{"compound": "BeCr2O7", "space_group": "I41", "method": "r2SCAN+U", "net spin moment [μ_B/atom]": 0.0}
{"compound": "FeTi", "space_group": "P63/mmc", "method": "r²SCAN", "net spin moment [μ_B/atom]": 0.6}
{"compound": "CrO6Sc2W", "space_group": "R32", "method": "r²SCAN", "net spin moment [μ_B/atom]": 0.0}
{"compound": "N5Ti4", "space_group": "I4/m", "method": "r²SCAN", "net spin moment [μ_B/atom]": 0.0}
{"compound": "CoFe4MgO8", "space_group": "C2/m", "method": "r2SCAN+U", "net spin moment [μ_B/atom]": 0.2}
{"compound": "K3N4NaO12", "space_group": "R-3", "method": "r2SCANh", "net spin moment [μ_B/atom]": 0.0}
{"compound": "Nb2MoPt", "space_group": "Ama2", "method": "r²SCAN", "net spin moment [μ_B/atom]": 0.0}
{"compound": "O4VZr", "space_group": "Cmmm", "method": "r2SCAN+U", "net spin moment [μ_B/atom]": 0.0}
{"compound": "NaSbZn", "space_group": "P-6m2", "method": "HSEsol", "net spin moment [μ_B/atom]": 0.0}
{"compound": "AuCs", "space_group": "C2/c", "method": "r²SCAN", "net spin moment [μ_B/atom]": 0.0}
{"compound": "Cu2Eu2NaP3", "space_group": "R-3m", "method": "GGA-PBE", "net spin moment [μ_B/atom]": 1.6}
{"compound": "NaPbCu2F7", "space_group": "Cc", "method": "r²SCAN", "net spin moment [μ_B/atom]": 0.0}
{"compound": "Cs3Ni2O5", "space_group": "Cmmm", "method": "r²SCAN", "remark": "the magnetic order is undecided", "net spin moment [μ_B/atom]": 0.3}
{"compound": "GeHoPt2", "space_group": "P63/mmc", "method": "GGA-PBE", "remark": "4f moments left out", "net spin moment [μ_B/atom]": 0.0}
{"compound": "AsHf2KSe3", "space_group": "P-1", "method": "r²SCAN", "net spin moment [μ_B/atom]": 0.0}
{"compound": "FeO", "space_group": "P-1", "method": "r²SCAN", "net spin moment [μ_B/atom]": 0.0}
{"compound": "Cu2Mn2OSe2", "space_group": "I4/mmm", "method": "r²SCAN", "net spin moment [μ_B/atom]": 0.0}
{"compound": "Hf2Pt2Au", "space_group": "P4/mbm", "method": "GGA-PBE", "net spin moment [μ_B/atom]": 0.0}
{"compound": "Gd2ZnSb4", "space_group": "P-4m2", "method": "r²SCAN", "net spin moment [μ_B/atom]": 0.0}
{"compound": "BLaN2", "space_group": "R-3m", "method": "GGA-PBE", "net spin moment [μ_B/atom]": 0.0}
{"compound": "chalcopyrite AgInTe2", "method": "r2SCAN+rVV10", "net spin moment [μ_B/atom]": 0.0}
{"compound": "LiCo(PO4)F", "space_group": "P-1", "method": "r²SCAN", "net spin moment [μ_B/atom]": 0.0}
{"compound": "CaGeHRu", "space_group": "P4/nmm", "method": "r²SCAN", "net spin moment [μ_B/atom]": 0.0}
{"compound": "CaFeF6", "space_group": "P42/mcm", "method": "r2SCAN+U", "net spin moment [μ_B/atom]": 0.0}